formula	space group	system	theory	density of states within about 0.2 eV of the Fermi level [states/eV per atom]
Ta$_6$Te$_3$S	Amm2	at 6 GPa	r2SCAN+rVV10	0.595